DFT results

At the r2SCAN+rVV10 level, B2 TbZn(111) on α-Ga(100) shows a work per unit area to separate the interface into two free surfaces of 2.38 J/m^2, a shortest film–substrate distance of 2.54 Å and a work function of the film minus that of the substrate of -1.81 eV.
At the r2SCAN+rVV10 level, P63/mmc Hf2S(10-12) on P21/c ZrO2(11-1) (remark: this method failed a lab check: work of separation) shows a work per unit area to separate the interface into two free surfaces of 2.39 J/m^2.
According to r2SCAN+rVV10 with HSE06 band edges, a hexagonal La(0001)/cubic ZnAl₂O₄(111) stack (remark: this method failed a lab check: a barrier's change between two metals on one substrate) has a Schottky barrier height for electrons of 1.81 eV and a Schottky barrier height for holes of 4.23 eV.
According to a dielectric-dependent hybrid + SOC, β-In0.25Ga1.75O3/β-Al0.5In0.25Ga1.25O3 on β-In0.25Ga1.75O3(010) (remark: this method failed a lab check: barrier for holes) has a valence-band edge of the first layer above that of the second layer of -0.107 eV.